Simulation summary

ZnSnO3 glass, reaction Sn-O + HF → Sn-F + H-O of one molecule with one Sn-O bond, one scissile bond of 2.05 Å selected for a low-lying transition state, with 6 O around the target Sn and 3 Sn around the leaving O, whose other bonds are at 109° and 144° to it by r2SCAN+rVV10 (remark: a learned potential made the glass; other bonds change too; the attacked bond doesn't fully break; the energy may include a settling of the glass) -> zero-point contribution to the energy of reaction (referenced to the isolated molecule and pristine glass) 0.10 eV
a-Si3N4 surface model with 4.3 NH2 sites and 4.3 NH sites per nm², etch step (*N)Si(OH)3 + H2O(g) + H2O(g) → *NH + H2O(g) + Si(OH)4(g) (H2O breaking the last Si-N back bond, with a second H2O as the proton's relay; once the site has reacted with 2 H2O), scission of the 1.75 Å bond at the Si with starting bonds Si-O 1.62, 1.64, 1.64 Å and Si-N 1.75 Å, in-plane cell area 1.16 nm² by r2SCAN+rVV10 (remark: its edge-sharing tetrahedra may be unusually reactive; one patch of a glass that a learned potential made; one site of one small amorphous model; the surface is metastable, as it has a lower form) -> zero-point energy correction to the reaction energy from separated reactants to separated products 0.02 eV
Ga2O3 glass, reaction Ga-O + H2 → Ga-H + H-O of one molecule with one Ga-O bond, representative scissile bond of 1.84 Å, attacked Ga center 5-fold coordinated by O, departing O 3-fold by Ga, angled 99° and 129° from that bond by r2SCAN+rVV10 (remark: a learned potential made the glass; reducing the cations instead may be far more favourable; the attacked bond doesn't fully break) -> zero-point contribution to the energy of reaction (referenced to the isolated molecule and pristine glass) 0.22 eV
Ge-terminated Si(001)-(2×1), clean apart from the reaction site, with Ge as the top atomic layer, reaction SiH2Cl* → SiHCl* + H* (decomposition of an adsorbed fragment; the group's H moves to a surface Ge atom that is two bonds from its site) at the two atoms of one dimer (Ge-SiH2Cl and Ge-Cl), periodic surface cell, 2.36 nm² by r2SCAN+rVV10 (remark: the reference surface relaxed to a lower form) -> ΔZPE of reaction -0.04 eV
SiO2 (amorphous, OH coverage 4.1 nm⁻²), reaction O-H* + O-La(OH)2* → (O)2La(OH)* + H2O (condensation; following O-H* + LaCp3 → O-La(C5H5)2* + CpH and then O-La(C5H5)2* + H2O → O-La(C5H5)(OH)* + CpH and then O-La(C5H5)(OH)* + H2O → O-La(OH)2* + CpH; the grafted La is bonded to two O and three OH of the surface), slab area 1.45 nm² per cell by r2SCAN+rVV10 (remark: one patch of a glass that a learned potential made; other bonds change too; the initial surface has a lower form) -> zero-point correction to ΔE_rxn to the separated products 0.01 eV
LaAlO3 glass, reaction Al-O + HF → Al-F + H-O of one molecule with one Al-O bond, for a representative 1.79 Å bond between the Al under attack (bound to 4 O) and the leaving-group O (bound to 2 Al and 1 La, at 93° and 126° to the bond) by r2SCAN+rVV10 (remark: a learned potential made the glass; other bonds change too; the molecule falls apart with no barrier; the attacked bond doesn't fully break; includes a lasting rearrangement of the glass) -> zero-point contribution to the energy of reaction (referenced to the isolated molecule and pristine glass) 0.09 eV
clean germanium (001) surface with a 2×1 reconstruction, reaction Si2H6(g) → Si2H5* + H* (dissociative adsorption; Si2H5 goes to the Ge atom and H to the B atom) at the two atoms of one dimer (bare Ge and bare B), periodic surface cell, 2.56 nm² by r2SCAN+rVV10 (remark: one fragment hasn't reached its own site; other bonds change too) -> ΔZPE of reaction (separated reactants → product) 0.03 eV
otherwise H-covered Ge(001)-(2×1) with an in-plane strain of −1.5%, reaction Cl* + H* → HCl(g) (recombinative desorption) at neighbouring atoms of two dimers in one row (Ge-Cl and Ge-H), periodic surface cell, 2.48 nm² by r2SCAN+rVV10 -> change in the reaction energy on including ZPE, with the products fully separated -0.06 eV
amorphous La2Si2O7, reaction La-O + NH3 → La-NH2 + H-O of one molecule with one La-O bond, at one 2.16 Å bond picked for a low transition state and for a low product, with the attacked La bonded to 6 O, and the leaving O to 3 La at angles of 127° and 138° to the bond by r2SCAN+rVV10 (remark: a learned potential made the glass; other bonds change too; the attacked bond doesn't fully break) -> zero-point contribution to the energy of reaction (referenced to the isolated molecule and pristine glass) 0.05 eV
Y2O3 glass, reaction Y-O + H2 → Y-H + H-O of one molecule with one Y-O bond, one scissile bond of 2.29 Å selected for a low-lying transition state, with 6 O around the target Y and 3 Y around the leaving O, whose other bonds are at 104° and 151° to it by r2SCAN+rVV10 (remark: a learned potential made the glass; other bonds change too; the attacked bond doesn't fully break) -> zero-point contribution to the energy of reaction (referenced to the isolated molecule and pristine glass) 0.20 eV
LaF3(0001), ligand transfer F* + Al(CH3)3 → CH3* + AlF(CH3)2, which hands CH3 to a top La atom (originally bonded to 9 F; already with 1 CH3 in place of as many F), 1.33 nm² cell by r2SCAN+rVV10 (remark: the ligand ends on another atom) -> zero-point energy correction to the reaction energy, from separated reactants to separated products 0.00 eV
amorphous silicon oxycarbide with 9% C and no H (modelled as Si42C10O64), reaction Si-C + HCl → Si-Cl + H-C of one molecule with one Si-C bond, at one 1.89 Å bond picked as typical, with the attacked Si bonded to 2 O and 2 C, and the leaving C to 4 Si at angles of 84°, 103° and 112° to the bond by r2SCAN+rVV10 (remark: the glass is a bond-switching model; other bonds change too) -> zero-point contribution to the energy of reaction (referenced to the isolated molecule and pristine glass) 0.17 eV